Simulation summary

Crystal  Case  Functional  Remark  Site spin magnetisation (Voronoi-cell integration) [electrons]
Si  substitutional Mn, charge 0, spin 3/2, about C3v symmetry, nucleus: Si with 4 Si at 2.34 to 2.36 Å, 5.92 Å from the atom with the most spin, mean of 3 alike  PBEsol on HSE06 geometries  may be spin-contaminated  0.013
cubic In2O3  N-H pair (N(O)–H(i)), charge +1, spin 1/2, about C1 symmetry, nucleus: In with 5 O at 2.14 to 2.32 Å and 1 N at 2.15 Å, 2.15 Å from the atom with the most spin  PBEsol on HSE06 geometries  this charge is never the stable one  -0.005